First-principles data

| Formula | System | Method | Remark | Result |
|---|---|---|---|---|
| solution-phase reaction HF + SiH₂F(SiH₃) → SiHF₂(SiH₃) + H₂ (solvent: water) | pure water as a continuum only, non-dissociated solutes at 1 mol/L | r²SCAN-D4/SMD//B3LYP-D4 | checked against only a few measurements; the continuum hydrates HF too weakly | Gibbs energy of reaction at 25 °C -114.7 kJ/mol |
| solution-phase reaction H₂O + AlCl₂(NH₂)(H₂O) → NH₃ + AlCl₂(OH)(H₂O) (solvent: water) | pure water as a continuum only, non-dissociated solutes at 1 mol/L | ωB97M-V/C-PCM//B3LYP-D4 | checked against only a few measurements | Gibbs energy of reaction at 25 °C 36.1 kJ/mol |
| the aqueous reaction HF + Si(OH)3(Si(SiH3)3) → SiF(OH)3 + SiH(SiH3)3 | undissociated molecules at 1 mol/L in pure water, no explicit solvent | r²SCAN-D4/SMD//B3LYP-D4 | checked against only a few measurements; the continuum hydrates HF too weakly | Gibbs energy of reaction at 25 °C -144.4 kJ/mol |
| reaction of Si(OH)₃(N(CH₃)(SiH₃)) with H₂O in water to form SiH₃(NHCH₃) and Si(OH)₄ | pure water as a continuum only, non-dissociated solutes at 1 mol/L | LC-ωPBE-D3(BJ)/SMD//B3LYP-D4 | checked against only a few measurements | Gibbs energy of reaction at 25 °C -40.9 kJ/mol |
| aqueous reaction H2O + Si(OH)3(Si(OH)3) → SiH(OH)3 + Si(OH)4 | pure water as a continuum only, non-dissociated solutes at 1 mol/L | r²SCAN-D4/SMD//B3LYP-D4 | checked against only a few measurements | Gibbs energy of reaction at 25 °C -137.9 kJ/mol |
| aqueous reaction H2O2 + H16GeO2Si9 (SMILES [OH][Ge]1([OH])[SiH]2[SiH2][SiH]3[SiH2][SiH]([SiH2]2)[SiH2][SiH]1[SiH2]3) → H2O + H16GeO3Si9 (SMILES [OH][Ge]1([OH])[O][SiH]2[SiH2][SiH]3[SiH2][SiH]([SiH2]2)[SiH2][SiH]1[SiH2]3) | pure water as a continuum only, non-dissociated solutes at 1 mol/L | ωB97M-V/SMD//B3LYP-D4 | checked against only a few measurements | Gibbs energy of reaction at 25 °C -431.3 kJ/mol; electronic energy of reaction -445.1 kJ/mol |
| solution-phase reaction S(O)₂(OH)(OOH) + SiH₃(GeH₃) → H₂SO₄ + SiH₂(OH)(GeH₃) (solvent: water) | pure water as a continuum only, non-dissociated solutes at 1 mol/L | ωB97M-V/SMD//B3LYP-D4 | checked against only a few measurements | Gibbs energy of reaction at 25 °C -429.4 kJ/mol; electronic energy of reaction -436.2 kJ/mol |
| solution-phase reaction S(O)₂(OH)(OOH) + GeH(OH)(GeH₃)₂ → H₂SO₄ + GeH(OH)(GeH₃)(OGeH₃) (solvent: water) | pure water as a continuum only, non-dissociated solutes at 1 mol/L | LC-ωPBE-D3(BJ)/SMD//B3LYP-D4 | checked against only a few measurements | Gibbs energy of reaction at 25 °C -392.0 kJ/mol |
| the aqueous reaction S(O)2(OH)(OOH) + Ge(GeH3)4 → H2SO4 + Ge(GeH3)3(OGeH3) | undissociated molecules at 1 mol/L in pure water, no explicit solvent | PBE0-D3(BJ)/SMD//B3LYP-D4 | checked against only a few measurements | Gibbs energy of reaction at 25 °C -334.4 kJ/mol |
| aqueous reaction SiF3(N(CH3)(SiH3)) + H3PO4 → SiH3(NHCH3) + SiF3(OP(O)(OH)2) | pure water as a continuum only, non-dissociated solutes at 1 mol/L | LC-ωPBE-D3(BJ)/SMD//B3LYP-D4 | checked against only a few measurements | Gibbs energy of reaction at 25 °C -8.3 kJ/mol |
| the aqueous reaction S(O)2(OH)(OOH) + GeH(SiH3)3 → H2SO4 + GeH(SiH3)2(OSiH3) | undissociated molecules at 1 mol/L in pure water, no explicit solvent | DLPNO-CCSD(T)/CBS//B3LYP-D4 plus ωB97M-V/SMD solvation | checked against only a few measurements | Gibbs energy of reaction at 25 °C -435.5 kJ/mol |
| solution-phase reaction NH₂OH + GeH(GeH₃)₃ → GeH(GeH₃)₂(ONH₂) + GeH₄ (solvent: water) | pure water as a continuum only, non-dissociated solutes at 1 mol/L | PBE0-D3(BJ)/SMD//B3LYP-D4 | checked against only a few measurements | Gibbs energy of reaction at 25 °C 31.3 kJ/mol |
| the aqueous reaction H2O2 + Hf(OH)3(OHfF2(OH)) → HfF2(OH)(OOH) + Hf(OH)4 | undissociated molecules at 1 mol/L in pure water, no explicit solvent | ωB97M-V/SMD//B3LYP-D4 | checked against only a few measurements | Gibbs energy of reaction at 25 °C 7.6 kJ/mol; electronic energy of reaction 21.2 kJ/mol |
| aqueous-phase reaction between H₂O₂ and Si(OH)₃(OSc(OH)₂(H₂O)) producing Sc(OH)₂(OOH)(H₂O) and Si(OH)₄ | pure water as a continuum only, non-dissociated solutes at 1 mol/L | DLPNO-CCSD(T)/CBS//B3LYP-D4 plus ωB97M-V/SMD solvation | checked against only a few measurements | Gibbs energy of reaction at 25 °C 5.7 kJ/mol |
| solution-phase reaction NH₂OH + SiH(OH)₂(SiH₃) → SiH(OH)₂(ONH₂) + SiH₄ (solvent: water) | pure water as a continuum only, non-dissociated solutes at 1 mol/L | ωB97M-V/SMD//B3LYP-D4 | checked against only a few measurements | Gibbs energy of reaction at 25 °C -118.8 kJ/mol; electronic energy of reaction -116.5 kJ/mol |
| solution-phase reaction NH₂OH + Si₂H₆ → SiH₂(ONH₂)(SiH₃) + H₂ (solvent: water) | pure water as a continuum only, non-dissociated solutes at 1 mol/L | LC-ωPBE-D3(BJ)/SMD//B3LYP-D4 | checked against only a few measurements | Gibbs energy of reaction at 25 °C -34.0 kJ/mol |
| the aqueous reaction CH3C(O)OOH + Ge(GeH3)2(OGeH3)2 → CH3COOH + Ge(GeH3)(OGeH3)3 | undissociated molecules at 1 mol/L in pure water, no explicit solvent | r²SCAN-D4/SMD//B3LYP-D4 | checked against only a few measurements | Gibbs energy of reaction at 25 °C -365.3 kJ/mol |
| the aqueous reaction SiHF2(SiH3) + HOCl → HCl + SiF2(OH)(SiH3) | undissociated molecules at 1 mol/L in pure water, no explicit solvent | r²SCAN-D4/SMD//B3LYP-D4 | checked against only a few measurements | Gibbs energy of reaction at 25 °C -370.4 kJ/mol |
| solution-phase reaction HCl + AlCl₂(PH₂)(H₂O) → PH₃ + AlCl₃(H₂O) (solvent: water) | pure water as a continuum only, non-dissociated solutes at 1 mol/L | DLPNO-CCSD(T)/CBS//B3LYP-D4 plus ωB97M-V/SMD solvation | checked against only a few measurements | Gibbs energy of reaction at 25 °C -116.0 kJ/mol |
| solution-phase reaction SiHF₂(SiH₃) + HOCl → HCl + SiHF₂(OSiH₃) (solvent: water) | pure water as a continuum only, non-dissociated solutes at 1 mol/L | DLPNO-CCSD(T)/CBS//B3LYP-D4 plus ωB97M-V/SMD solvation | checked against only a few measurements | Gibbs energy of reaction at 25 °C -473.4 kJ/mol |
| the aqueous reaction HF + SiF3(CH2OH) → CH3OH + SiF4 | undissociated molecules at 1 mol/L in pure water, no explicit solvent | DLPNO-CCSD(T)/CBS//B3LYP-D4 plus ωB97M-V/SMD solvation | checked against only a few measurements; the continuum hydrates HF too weakly | Gibbs energy of reaction at 25 °C -128.4 kJ/mol |
| aqueous reaction HOCl + H14Si9 (SMILES [SiH2]1[SiH]2[SiH2][SiH]3[SiH2][SiH]1[SiH2][SiH]3[SiH2]2) → HCl + H14OSi9 (SMILES O[Si]12[SiH2][SiH]3[SiH2][SiH]([SiH2][SiH]1[SiH2]3)[SiH2]2) | pure water as a continuum only, non-dissociated solutes at 1 mol/L | ωB97M-V/C-PCM//B3LYP-D4 | checked against only a few measurements | Gibbs energy of reaction at 25 °C -310.0 kJ/mol |
| solution-phase reaction HCl + Cd(OH)(SeH)(H₂O)₂ → CdCl(OH)(H₂O)₂ + SeH₂ (solvent: water) | pure water as a continuum only, non-dissociated solutes at 1 mol/L | r²SCAN-D4/SMD//B3LYP-D4 | checked against only a few measurements | Gibbs energy of reaction at 25 °C -26.6 kJ/mol |
| solution-phase reaction H₂O₂ + SiF₂(OH)(CH₂SiH₃) → H₂O + SiF₂(OH)(OCH₂SiH₃) (solvent: water) | pure water as a continuum only, non-dissociated solutes at 1 mol/L | DLPNO-CCSD(T)/CBS//B3LYP-D4 plus ωB97M-V/SMD solvation | checked against only a few measurements | Gibbs energy of reaction at 25 °C -306.1 kJ/mol |